ωB97M-V//ωB97X-D3(BJ) gives the gas-phase dissociative electron attachment e⁻ + FeCp(OH) → FeCp + OH⁻ (remark: not checked against measurements; a ground state's spin is unsure) a thermochemical threshold Eth(0 K) of 2.92 eV.